DFT-PBEsol predicts that orthorhombic Ga2Se2Te in Immm (remark: without LO-TO splitting) has a top zone-centre optical mode of 218 cm⁻¹.
DFT (LDA) predicts that tetragonal AuNbTa2 in P4/mmm (remark: without LO-TO splitting) has a top zone-centre optical mode of 241 cm⁻¹.
DFT-PBEsol predicts that monoclinic Ga5ScN6 in Cm has a static k value of 11.2.
DFT-r2SCAN predicts that FeNi2Te4 in C2/m (at 2.5 GPa) has a lowest zone-center optical phonon frequency (negative if imaginary) of 60.17 cm⁻¹.
SOGGA11 gives hexagonal CrN2 in P6_3/mmc a formation energy per atom of -0.19 eV per atom.
DFT-r2SCAN predicts that rhombohedral GaInN2 in R-3m (1.5 GPa) (remark: without LO-TO splitting) has a top zone-centre optical mode of 597 cm⁻¹.
DFT-PBEsol predicts that monoclinic Cd2Ag2Ba2S5 in C2/m has a formation energy per atom of -1.05 eV per atom.
DFT-r2SCAN predicts that orthorhombic TaPb2ScO6 in Amm2 has a V/N of 13.9 A^3/atom.
DFT-r2SCAN predicts that AlV2C MAX phase in P6_3/mmc (-1% equibiaxial strain in (10-10)) has a V/N of 11.6 A^3/atom.
DFT-PBEsol gives LaYPtCu in Amm2 a formation energy per atom of -0.67 eV per atom.
HSEsol predicts that NbMoS3Se in P3m1 (+1.5% uniaxial strain along [11-20], other dimensions held) has a N(E) within ~0.2 eV of EF of 0.393 states/eV per atom.
DFT-HSE06 gives monoclinic Al4N3P in Cm a V/N of 12.5 A^3/atom.
rev-vdW-DF2 predicts that PtSSe in C2/m has a V/N of 21.6 A^3/atom.
rVV10 gives Sn4N4At3Br in Fmm2 a bulk elastic modulus of 40 GPa.
DFT-PBEsol predicts that orthorhombic TiTaC in Pmmn has a formation energy per atom of -0.62 eV per atom.
DFT-r2SCAN predicts that RbAlTe2 in C2/c has a mean high-frequency relative permittivity of 4.428 and a mean long-wavelength refractive index of 2.104.
PET-OMat-S (machine-learned potential) predicts that rhombohedral CoRbF6 in R-3m (remark: without LO-TO splitting) has a top zone-centre optical mode of 568 cm⁻¹.
optB86b-vdW predicts that tetragonal CuW2Ta2 in I4/mmm has a V/N of 15.9 A^3/atom.
DFT-r2SCAN gives trigonal MgCa2Se3 in P-3m1 a lowest zone-center optical phonon frequency (negative if imaginary) of 90.40 cm⁻¹, a mean high-frequency relative permittivity of 5.347, a mean long-wavelength refractive index of 2.312 and a refractive index difference ne − no of 0.004.
rVV10 gives trigonal Pt2NbSe3Te3 in P3m1 (remark: without LO-TO splitting) a top zone-centre optical mode of 227 cm⁻¹.
DFT-PBEsol predicts that trigonal ZnMg5Te6 in P-31m (+1% uniaxial strain parallel to [0001]) has a lowest zone-center optical phonon frequency (negative if imaginary) of 54.42 cm⁻¹.
DFT-PBEsol predicts that trigonal BaLi2Se2 in P-3m1 (constrained to the Li2BaS2 lattice) has a calculated VBM–CBM gap of 2.26 eV.
DFT (LDA) gives monoclinic PbGeSi4 in Cm a N(E) within ~0.2 eV of EF of 0.049 states/eV per atom.
MACE-MPA-0 (machine-learned potential) gives ZrGa2-type Al2Ti a lowest zone-center optical phonon frequency (negative if imaginary) of 198.4 cm⁻¹.
DFT-r2SCAN predicts that cubic Nb3ZrC4 in Pm-3m has a formation energy per atom of -0.78 eV per atom.
SevenNet-0 (machine-learned potential) predicts that Sr2LaTaO6 in R-3 has a bulk elastic modulus of 111 GPa.
RPA@r²SCAN gives tetragonal Ni2IrCo5Si4 in I-42m a formation energy per atom of -0.14 eV per atom.
r²SCAN+D3(BJ) predicts that 1T-ZrTe2 in P-3m1 (+1% uniaxial strain along [11-20]) has a V/N of 30.9 A^3/atom.
BEEF-vdW predicts that YScCu2Si2 in Imm2 has a N(E) within ~0.4 eV of EF of 0.424 states/eV per atom.
DFT-PBEsol predicts that Sr3Ag2Mg2P4 in P-3m1 (remark: without LO-TO splitting) has a top zone-centre optical mode of 332 cm⁻¹.
RPA@r²SCAN gives trigonal GaNaAsH in P3m1 a formation energy per atom of -0.42 eV per atom.
DFT-PBEsol predicts that Ta2Ti2GeSi in P4mm (+1.5% shear strain between [110] and [001]) (remark: without LO-TO splitting) has a top zone-centre optical mode of 419 cm⁻¹.